Simulation summary

Calculations on W substituting for Cu at the Σ5 (310)[001] symmetric tilt grain boundary in fcc Cu (one W atom per 0.20 nm² of boundary, pulled along its normal at 0 K with the lateral lattice held, 40-site bicrystal 3.6 Å across at its narrowest with boundaries 12 Å apart, strain counted from the clean bicrystal's length) with r2SCAN (remark: not fully relaxed) yield a radius of the largest void, to the nearest nucleus (at 21% strain) of 2.6 Å and a largest lateral slip between neighbouring atoms (at 21% strain) of 1.3 Å.
Calculations on the (11-21)[1-100] symmetric tilt grain boundary in hcp Ru (pulled along its normal at 0 K with the lateral lattice held, 40-site bicrystal 4.7 Å across at its narrowest with boundaries 13 Å apart, 450 eV cutoff, strain counted from the clean bicrystal's length) with r2SCAN (remark: not fully relaxed) yield a radius of the largest void, to the nearest nucleus (at 15% strain) of 2.6 Å and a largest lateral slip between neighbouring atoms (at 15% strain) of 0.8 Å.